{"formula": "Mg₃CdTe₄", "sg": "P-43m, #215", "case": "antimony on the cadmium site (Sb_Cd), chemically ordered alloy", "xc": "hybrid DFT (HSE06)", "remark": "spin-orbit coupling matters here, and is left out; a charge may not be stable; the host's gap may be too narrow", "charge-state transition level (+2/+1) referenced to the VBM [eV]": 0.22, "charge-state transition level (+2/+1) under the CBM [eV]": 2.54}
{"formula": "gaseous Ta(vinyl)F4", "case": "name: tetrafluoro(vinyl)tantalum", "xc": "CCSD(T)//ωB97X-D3(BJ)", "remark": "not checked against measurements", "ionisation energy (vertical) [eV]": 11.34, "IP_ad [eV]": 9.88, "vertical first electron affinity [eV]": 0.61, "adiabatic electron affinity EA_ad [eV]": 1.23, "vertical detachment energy of the anion [eV]": 1.69}